Computed values

When polar orthorhombic (Pca21) ZrO2 with Sr on 3.12% of the cation sites and compensating vacancies on 1.56% of the O sites ((111) film at +3% biaxial strain, one quasi-random Zr31SrO63 cell, uniform polarization reversal with the polar and spacer layers swapping roles) is calculated with r²SCAN+rVV10, the mean anion displacement relative to the cations is 0.442 Å and the mean effective charge of an anion over its switching displacement is -1.97 e.

When an O atom (bonded to 3 In; 2.79 Å from the defect) at an O vacancy holding one H (charge +1; as H on metal; the missing O was bonded to 1 In, 1 Ga and 1 Zn; nearest metals Zn at 1.9 Å, In at 2.1 Å, Ga at 2.7 Å, Zn at 3.4 Å and Zn at 3.4 Å) in amorphous InGaZnO4 of low density (5.53 g/cm³) is calculated with LAK on r²SCAN geometries (remark: such values missed their lab check; a learned potential made the glass; includes a lasting rearrangement of the glass), the ¹⁷O QCC (C_Q) is 2.97 MHz.

We ran PBEsol on HSE06 geometries on Mn in an interstitial position in diamond cubic silicon (charge +1, spin 2, about C3v symmetry, nucleus: Si with 4 Si at 2.35 to 2.36 Å, 4.53 Å from the atom with the most spin, mean of 6 alike) and found that its atomic spin population (Voronoi partitioning) is 0.005 electrons.

We ran r²SCAN+rVV10 with PBEsol's Born charges and ε∞ on an anatase-phase TiO2/SnO2 superlattice with (001) interfaces (1 and 1 cation planes in turn, stress-free, space group I-4m2, the ideal anatase cell's axes a ≤ b, single domain at 0 K and fixed strain) (remark: this method missed its lab check) and found that its cross-plane relative permittivity εr between applied fields of ±1 MV/cm is 13.6, its out-of-plane polarisation induced by a field of 1 MV/cm is 1.11 μC/cm2 and its stored energy density U at 1 MV/cm along the stacking direction is 0.56 J/cm³.

When the dissociation of adsorbed AlHI into adsorbed AlI and H on the Al/Co-terminated CoAl(110) surface is calculated with harmonic transition-state theory on rev-vdW-DF2 (remark: this method missed its lab check on barriers), the log10 of the reverse rate constant in s⁻¹ at 300 °C, per site at unit coverages is 11.6.

When H in an interstitial position in alpha-germanium selenide is calculated with r²SCAN+rVV10, the Bader charge on H for defect charge state q = +1 is -0.26 e and the Bader charge on H for defect charge state q = -1 is -0.39 e.

We ran B2GP-PLYP-D3(BJ)//ωB97X-D3(BJ) on cleavage of the CHBrI–Cl bond in gas-phase CHClBrI (remark: not checked against measurements) and found that its bond strength (BDE, 0 K) is 3.09 eV.

We ran r²SCAN+rVV10 on orthorhombic HfO2 (Pbcn, nonpolar) with cation substitution levels of 6.25% Al and 6.25% Sc and a compensating O-site vacancy fraction of 3.12% (stress-free, one quasi-random Hf28Al2Sc2O62 cell) (remark: not checked against measurements) and found that its relative energy with respect to the ferroelectric Pca2_1 phase is 48.7 meV per formula unit.

When a Cl atom (in Cl2P; bonded to P; one of 2 alike) of reacted PCl3 (split into Cl2P (on O) and HCl (with H from the slab, with no bond to the surface)) on amorphous Al2O3 with 7.2 OH per nm² (coverage 0.90 per nm²) is calculated with r²SCAN on r²SCAN+rVV10 geometries (remark: one small patch, and a learned potential made the glass; the surface is metastable, as it has a lower form; other products may be lower), the ground-state Bader charge of Cl is -0.56 e, the Cl Bader charge (core-hole state, incl. hole charge) is 0.10 e, the Bader electrons gained by the adsorbate upon core-hole creation (overestimates the charge transfer) is 0.15 and the range (max − min) of Cl 2p3/2 shifts over like atoms in the initial-state approximation is 0.08 eV.

We ran r²SCAN+rVV10 on the planar-constrained layered hexagonal phase of GaN with 4.17% of the cations replaced by Mg and 4.17% of the anions by O (stress-free, one quasi-random Ga46Mg2N46O2 cell) and found that its effective coordination number of gallium is 3.6, its mean Ga bond length is 1.938 Å, its effective coordination number of magnesium is 4.1, its mean Mg bond length is 2.054 Å, its effective coordination number of nitrogen is 3.6 and its mean N bond length is 1.943 Å.

We ran scalar-relativistic PBE0 on an isolated pair of neutral K and I atoms (lowest electronic state found, relative to the separate atoms) (remark: not checked against measurements) and found that its E_int at R = 0.25 Å is 10354.9 eV, its E_int at R = 0.3 Å is 6791.2 eV, its E_int at R = 0.35 Å is 4582.0 eV, its E_int at R = 0.4 Å is 3222.3 eV, its E_int at R = 0.45 Å is 2349.0 eV and its E_int at R = 0.5 Å is 1765.6 eV.

When a free-standing 1.36 nm thick (111) film of platinum (Pt) (Fm-3m) (6 atomic layers) is calculated with RPBE on rescaled PBEsol geometries, the N(EF) is 2.13 states/(eV atom).